Simulation summary

Formula & Space group & System & Functional & Remark & Result & experimental value \\
\hline
Sr2CoRh & R3m, no. 160 & double counting: fixed, bands: pbesol, kelvin: 300 & PBEsol+DMFT at 300 K with a fixed double counting & - & magnetic ions' share of the states at the poorer edge of the gap by DMFT, taken as 0 if there is no gap or a wide band sets it 0.00 % & - \\
MgAlVO4 & Imma & (001) surface & r2SCAN & - & surface energy 1.37 J/m2 & - \\
BaNi2Fe2N4 & Pm & - & r2SCAN & - & net magnetic moment 0.38 μB/atom & - \\
CoAl2Se4 & P21/m, no. 11 & - & r2SCAN+rVV10 & - & density 4.51 g/cm³; energy above competing phases 10 meV/atom; cohesive energy 4.11 eV/atom & - \\
Nb2VN3 & P-3m1, no. 164 & - & r2SCAN & - & density 7.56 g/cm³; cohesive energy 6.62 eV/atom; states at Fermi level 0.289 per eV per atom & - \\
Rh3F4 & R-3, no. 148 & - & r2SCAN & - & formation energy -1.00 eV/atom & - \\
Li5Fe4CoAs5 & P4/n, no. 85 & (0 0 1) slab & r2SCAN & - & work function 2.98 eV & - \\
Ag2S (silver sulphide) & Cmcm, no. 63 & - & r2SCAN+rVV10 & - & formation energy -0.11 eV/atom & Ag2S (P21/c): formation enthalpy -32.6 kJ/mol \\
Th2MoOs3 & R-3m, no. 166 & - & r2SCAN & - & density 16.06 g/cm³; cohesive energy 7.21 eV/atom; states at Fermi level 0.898 per eV per atom & - \\
V8WGe & I41/a & - & r2SCAN & - & calculated band gap 0.00 eV & - \\
ScSb3S6 & Pbam, no. 55 & - & r2SCAN+rVV10 & - & net magnetic moment 0.00 μB/atom & - \\
LaSmSiO5 & P212121, no. 19 & - & r2SCAN & - & density 5.84 g/cm³; energy above competing phases 81 meV/atom & LaSmSiO5 (P21/c): density 6.1 g/cm³ (solid solution) \\
zinc-blende manganese phosphide & - & - & r2SCAN & - & shear modulus 6 GPa; Young's modulus 17 GPa & - \\
W3Mn2B4 & Imm2 & - & r2SCAN & - & density 12.58 g/cm³; energy above competing phases 85 meV/atom; cohesive energy 6.47 eV/atom; states at Fermi level 0.31 per eV per atom & - \\
Al3Sn2F17 & C2, no. 5 & - & r2SCAN & - & formation energy -3.26 eV/atom & - \\
Gd2Cr3S12 & P-1, no. 2 & (0 0 1) slab & r2SCAN & - & ionization energy 5.81 eV & - \\
Pt2ThO4 & I41/a, no. 88 & (1 0 1) slab & r2SCAN & may be polar & surface energy 1.31 J/m2 & - \\
TiVCo & P4/nmm, no. 129 & - & r2SCAN & - & net magnetic moment 0.00 μB/atom & - \\
Zn2MnWS6 & P1, no. 1 & - & r2SCAN+rVV10 & the magnetic order is undecided & net magnetic moment 0.16 μB/atom & - \\
BaCdO2 & Fdd2, no. 43 & - & r2SCAN & - & formation energy -1.98 eV/atom & - \\
MnAl2 & C2/c, no. 15 & - & r2SCAN & - & largest atomic moment 2.85 μB; magnetisation 0.00 T; size of the spin polarisation at Fermi level 0.00 %; lead of parallel spins over the best other order -106 meV per magnetic atom & - \\
Cu6Al2CrTiO10 & Cm & - & r2SCAN+U & - & volume 10.8 Å³/atom & - \\
BiInO3 (bismuth indate) & P21/c, no. 14 & - & r2SCAN+rVV10 & - & density 8.56 g/cm³; cohesive energy 4.35 eV/atom & - \\
AgBi2GaO5 & P21, no. 4 & - & r2SCAN+rVV10 & - & density 7.96 g/cm³; energy above competing phases 115 meV/atom; cohesive energy 4.12 eV/atom & - \\
CaFe2(CO3)4 & P-1, no. 2 & - & r2SCAN+U & - & bulk modulus 67 GPa & - \\
Ti8Fe16AlSi7 & Fm-3m, no. 225 & - & r2SCAN & - & volume 11.3 Å³/atom & - \\
Sr2CoRh2 & P-3m1, no. 164 & - & r2SCAN & - & largest atomic moment 2.06 μB; magnetisation 0.00 T; size of the spin polarisation at Fermi level 0.00 %; lead of parallel spins over the best other order -16 meV per magnetic atom & - \\
Sr2FeSi2O7 & P-421m, no. 113 & - & r2SCAN+U & - & largest atomic moment 3.34 μB; magnetisation 0.00 T; lead of parallel spins over the best other order -2 meV per magnetic atom & - \\
Be2InSi2N5 & C2, no. 5 & - & r2SCAN & - & volume 9.5 Å³/atom & - \\
Be2As2O7 & P-1, no. 2 & - & r2SCAN & - & density 4.86 g/cm³; energy above competing phases 74 meV/atom; cohesive energy 4.85 eV/atom & - \\
Ru6Si & Cmcm, no. 63 & - & r2SCAN & - & volume 13.2 Å³/atom & - \\
InCrO4 & Cmcm, no. 63 & u: 9.0, double counting: following, bands: r2scan, kelvin: 600 & r2SCAN+DMFT at 600 K with U = 9 eV & - & magnetic ions' share of the states at the poorer edge of the gap by DMFT, taken as 0 if there is no gap or a wide band sets it 0.00 % & - \\